monoclinic ZrO2 (P21/c), Cl on O's site next to Y on Zr's site, charge -1, spin 1/2, on the O site with 3 Zr at a mean 2.09 Å, about C1 symmetry, nucleus: Zr with 7 O at 2.00 to 2.34 Å, 3.29 Å from the atom with the most spin by DD-PBE0 on HSE06 geometries (remark: not checked against measurements) → C<sub>Q</sub>(⁹¹Zr) 24.3 MHz